| Compound | Symmetry | System | Functional | Remark | Result |
|---|---|---|---|---|---|
| Mg3Ir2CuIn3 | P-62m | Ca substituting for Mg (CaMg), 1 out of 9 | PET-OMat-S (machine-learned potential) | - | substitution energy -0.13 eV |
| La2PtPdP2 | P-6m2 | As substituting for P (AsP) (next to 3 Pd), 1 out of 8 | HSE | - | density of states within about 0.4 eV of the Fermi level 0.245 states/eV per atom |
| MnCo3 | I4/mmm | (100) surface, 8.6 Å film | HSEsol | - | magnetic moment 2.38 μB/atom |
| La2Cu4Zn3In | P-4m2 | - | WC | - | density of states within about 0.4 eV of the Fermi level 0.672 states/eV per atom |
| alpha′-Ag3In | Pm-3m | Ni substituting for Ag (NiAg), 16.7% Ni doping | GGA-PBEsol | - | density of states within about 0.4 eV of the Fermi level 0.394 states/eV per atom |
| Mg3Pd2Ag3 | P-62m | neutral Mg vacancy (VMg), supercell of 24 atoms | HISS | - | density of states within about 0.4 eV of the Fermi level 0.259 states/eV per atom |
| MgSnGe2O7 | C2 | - | DFT-LDA | - | formation energy -2.10 eV/atom |
| NaLiSiH6 | P312 | neutral Li-on-Si antisite (LiSi), supercell of 72 atoms | GGA-PBEsol | doubtful: the moment doesn't fit the electron count, so bands are partly filled on this k-mesh | calculated widest gap near the Fermi level 0.835 eV; calculated gap between filled and empty levels 0.000 eV |
| Ba2Nb5O9 | P4/mmm | Cl substituting for O (ClO) (site 1 of 4), 1 out of 18 | HSE | - | density of states within about 0.4 eV of the Fermi level 0.130 states/eV per atom |
| Mg2Y3Ag | P4/mmm | - | PET-MAD-S 1.6 (machine-learned potential) | - | bulk modulus 47 GPa |
| SrAuIn | Pnma | - | HSE | - | calculated band gap 0.00 eV |
| K2LiInAs2 | Cmce | (110) facet, 9.9 Å slab | r²SCAN | - | calculated smallest direct gap 1.109 eV |